Computed values

Calculations on ordered Hf0.5Ti0.5Te3 (P1, triclinic) with PET-OMat-S (machine-learned potential) (remark: doubtful: it includes the strain energy of another functional's geometry) yield a HfTe3–TiTe3 mixing energy (P21/m endmembers as reference) of 3.053 meV/atom.